Within LDA, a neutral H interstitial in Mg14YSc (P4/mmm) (64-atom cell) is found to have a near-Fermi-level density of states (DOS, window half-width ≈ 0.4 eV) of 0.460 states/eV per atom. Ge substituting for B (next to 4 As) in B4PAs2Sb (R3m) (1 in 16) was studied in r²SCAN, where its calculated maximum bandgap in the neighbourhood of the Fermi energy equals 0.244 eV and its calculated ε(lowest unoccupied) − ε(highest occupied) equals 0.000 eV. Within PBEsol, neutral antisite Nb on the Fe sublattice in YNb$_{2}$Fe$_{2}$ (I4/mmm) (pure-element reservoirs, 25-atom supercell) is found to have a defect formation energy of 1.83 eV. Within PBEsol, 211 MAX phase Hf$_{2}$AlC (10$\bar{1}$0) (14.0 Å thick film) is found to have a surface energy γ of 2.64 J/m2. Within r²SCAN+D3(BJ), Bi on the Te site in a sheet of Te$_{2}$As$_{2}$Se (on 1 of 24 sublattice sites) (remark: doubtful) is found to have an electron work function of 5.10 eV. Sr$_{2}$LuNbO$_{6}$ double perovskite (010) (8.7 Å thick film) was studied in HSE06, where its calculated E$_{g}$^dir equals 4.470 eV. Within r²SCAN, Zn$_{4}$Ge$_{4}$Te$_{3}$Se (P3m1) is found to have a volume per atom of 21.8 Å³/atom. Within MACE-MPA-0 (machine-learned potential), VRuNiGa (I$\bar{4}$m2) is found to have a heat of formation of -0.32 eV atom⁻¹. Within r²SCAN+SOC, Pd$_{4}$Au$_{2}$Cu$_{5}$ (100) (C2/m) (19.2 Å thick film) (remark: doubtful) is found to have a near-Fermi-level density of states (DOS, window half-width ≈ 0.2 eV) of 0.312 states/eV per atom. YPtAg (010) (Cmcm) (4.8 Å thick film) was studied in BEEF-vdW (remark: doubtful: it includes the strain energy of another functional's geometry), where its surface energy γ equals 1.48 J/m2. Ca$_{3}$ZrPd$_{4}$ (110) (P4/mmm) (4.8 Å thick film) was studied in HISS (remark: doubtful: it includes the strain energy of another functional's geometry), where its surface energy γ equals 0.79 J/m2. Within rVV10, Bi3Sb9Se10Cl2Te6 (P1) (close pair) (remark: doubtful: the reference from which the result counts may be unsound) is found to have a pair interaction energy E$_{int}$ (negative values indicate attraction) of -0.026 eV. Within MACE-MPA-0 (machine-learned potential), Sr$_{2}$GdO$_{4}$ (010) (Pbam) (10.0 Å thick film) is found to have a surface energy γ of 0.79 J/m2. Within vdW-DF-C09, InCl3 (C2/m) is found to have a volume per atom of 25.7 Å³/atom. Lu on the Ba site in Ba$_{2}$Nb$_{5}$O$_{9}$ (P4/mmm) (on 1 of 4 sublattice sites) was studied in MACE-MPA-0 (machine-learned potential), where its energy of substitution equals 1.50 eV. Within SG4, the (11-20) surface of Mg2HgZnTe4 (P3m1) (11.2 Å film) is found to have an electron affinity (EA) of 3.78 eV. In$_{3}$GaAl$_{2}$N$_{4}$P$_{2}$ (C2) was studied in HSE06, where its calculated energy band gap equals 0.00 eV. SrH4N2 (I41/amd) was studied in PBEsol, where its calculated E$_{g}$^dir equals 2.408 eV. Within PBEsol, Al$_{3}$AsSb$_{2}$ (100) (I$\bar{4}$m2) (10.6 Å thick film) is found to have a calculated E$_{g}$^dir of 0.943 eV. Within TM, the (010) surface of Pb3SnSe2Te2 (Cm) (11.0 Å film) (remark: doubtful: it includes the strain energy of another functional's geometry) is found to have a surface energy γ of 0.42 J/m2. Within GW (G0W0 from r²SCAN), SrBi$_{2}$O$_{4}$ (C2/m) is found to have a calculated maximum bandgap in the neighbourhood of the Fermi energy of 4.142 eV and a calculated ε(lowest unoccupied) − ε(highest occupied) of 4.142 eV. Within PBEsol, neutral H in an interstitial position in ZrV$_{4}$Ru$_{5}$ (P4/mmm) (pure-element reservoirs, 40-atom supercell) is found to have a defect formation energy of -0.51 eV. Within v2-sregTM, a neutral As-on-P antisite in La2Pd2PAsO2 (P4mm) (32-atom cell) is found to have a near-Fermi-level density of states (DOS, window half-width ≈ 0.4 eV) of 0.402 states/eV per atom. Within r²SCAN, Mn$_{2}$InTaO$_{6}$ (R3) is found to have a lattice parameter along the a axis of 5.363 Å and a c-axis lattice parameter of 14.22 Å.